Computed values

Within r²SCAN ΔSCF on r²SCAN+rVV10 geometries, a surface O atom (bonded to H and 2 Hf; 0.2 Å above the adsorbate-free surface's top heavy atom) beside reacted HCOOH (split into CHO2 (on Hf) and H (on O)) on clean monoclinic HfO2(001) slab (θ = 0.95 nm⁻²) (remark: its lab check passed, but had no case like this; the surface is metastable, as it has a lower form; other products may be lower) is found to have a core-level O 1s binding energy (from the vacuum level of the adsorbate-free surface, calibrated to one measured line) of 537.69 eV, a core-level O 1s binding-energy shift (relative to the substrate's own line) of 1.64 eV, an initial-state part of the O 1s shift (relative to the substrate's own line) of 0.49 eV and a final-state (screening) part of the O 1s shift (relative to the substrate's own line) of 1.15 eV.